Simulation summary

ordered CdSe$_{0.375}$Te$_{0.625}$ (space group Cm) by HSE -> calculated largest energy gap near the Fermi level 1.352 eV, calculated energy of the lowest unoccupied state relative to the highest occupied state 1.352 eV
beta-TaNO (space group P2$_1$/c), Zr dopant on a Ta site, 1 in 8 by r²SCAN -> calculated largest energy gap near the Fermi level 2.343 eV, calculated energy of the lowest unoccupied state relative to the highest occupied state 0.000 eV [experiment: undoped TaNO (P21/c): band gap = 2.29 eV]
KCuH$_2$ (space group C2/m), neutral K-site vacancy, 32-atom cell by DFT-LDA -> calculated largest energy gap near the Fermi level 1.192 eV, calculated energy of the lowest unoccupied state relative to the highest occupied state 0.000 eV
NaHSe (space group Ama2) by r²SCAN -> calculated largest energy gap near the Fermi level 3.159 eV, calculated energy of the lowest unoccupied state relative to the highest occupied state 3.159 eV
CdHg$_2$Zn$_3$S$_6$ (space group P3m1) by HLE17 -> calculated largest energy gap near the Fermi level 1.269 eV, calculated energy of the lowest unoccupied state relative to the highest occupied state 1.269 eV
SrB2C2 (space group I4/mcm) by HSE -> calculated largest energy gap near the Fermi level 0.856 eV, calculated energy of the lowest unoccupied state relative to the highest occupied state 0.856 eV
Cs$_2$CaCd$_2$O$_4$ (space group C2/m), As dopant on an O site (6-fold site), 1 in 12 by HSE -> calculated largest energy gap near the Fermi level 1.193 eV, calculated energy of the lowest unoccupied state relative to the highest occupied state 1.193 eV, total spin moment m$_s$ of the cell 1 μB, largest on-site spin moment 0.447 μB
chalcopyrite AgAlSe$_2$, In dopant on an Al site, 1 in 10 by r²SCAN -> calculated largest energy gap near the Fermi level 1.595 eV, calculated energy of the lowest unoccupied state relative to the highest occupied state 1.595 eV [experiment: undoped AgAlSe2 (chalcopyrite, I-42d): band gap = 2.55 eV]